Computed values

[r²SCAN+U] Mn3WO6 in R-3: shear modulus = 49 GPa, Young's modulus = 133 GPa
[r2SCAN] NaBO2 in I-42d: shear modulus = 98 GPa, Young's modulus = 244 GPa
[r²SCAN+rVV10] NaCd6Al5As4S8 in R3m: shear modulus = 20 GPa, Young's modulus = 54 GPa
[PBEsol] Ti4CrZn3Ga8 in P4/mmm: shear modulus = 81 GPa, Young's modulus = 199 GPa
[r2SCAN] Ti4Fe3Cu in Im-3m, no spin: shear modulus = 85.3 GPa, Young's modulus = 223 GPa
[r²SCAN+rVV10] KYMo3O8 in R-3m: shear modulus = 51.7 GPa, Young's modulus = 136 GPa
[r²SCAN+U] TmVO3 in Pnma: shear modulus = 91 GPa, Young's modulus = 238 GPa
[r2SCAN] Co3RhIn4 in Im-3m: shear modulus = 60 GPa, Young's modulus = 154 GPa
[r2SCAN] Co2TaGe in I4/mmm: shear modulus = 61 GPa, Young's modulus = 167 GPa
[r²SCAN+rVV10] C3HBN in P-3m1: shear modulus = 102 GPa, Young's modulus = 245 GPa
[r²SCAN+rVV10] ordered MgTe0.5Se0.5 in I-42d: shear modulus = 15 GPa, Young's modulus = 41 GPa
[r2SCAN] Ta6ReCo6 in R-3m: shear modulus = 109 GPa, Young's modulus = 279 GPa
[r²SCAN+rVV10] Y2Zr2O2N2I3F in P-3m1: shear modulus = 26 GPa, Young's modulus = 68 GPa
[r2SCAN] Co4Ga in R-3m: shear modulus = 86 GPa, Young's modulus = 223 GPa
[r2SCAN] Y2ZrSnO6 in C2: shear modulus = 72 GPa, Young's modulus = 184 GPa
[r2SCAN] LiBe2AlP2Se in P6_3: shear modulus = 56 GPa, Young's modulus = 136 GPa
[r2SCAN] VRu3Ge2 in P4/nmm: shear modulus = 99 GPa, Young's modulus = 262 GPa
[r²SCAN+U] Cu6FeSbO8 in C2/m: shear modulus = 37 GPa, Young's modulus = 102 GPa
[r²SCAN+U] Lu4Cu4Mn3FeSc4O20 in Pm: shear modulus = 49 GPa, Young's modulus = 134 GPa
[r2SCAN] Mg2Si3(BF4)4F12 in P3: shear modulus = 6 GPa, Young's modulus = 15 GPa
[r²SCAN+U+rVV10] LiV2OF7 in C2/m: shear modulus = 59 GPa, Young's modulus = 141 GPa
[r2SCAN] HfFeGe in P-62m: shear modulus = 85 GPa, Young's modulus = 213 GPa
[r2SCAN] ScMnNi in Imma: shear modulus = 65 GPa, Young's modulus = 164 GPa
[r2SCAN] Fe6CoRh2 in I4/mmm: shear modulus = 94 GPa, Young's modulus = 244 GPa